First-principles data

[DFT-PBEsol] Co₂AlSi₂ [P3̄m1, trigonal], +3.38% shear deformation between [112̄0] and [0001]: computed electronic band gap = 0.00 eV
[DFT-PBE] BaSrTe2O6 [Pm]: computed electronic band gap = 2.06 eV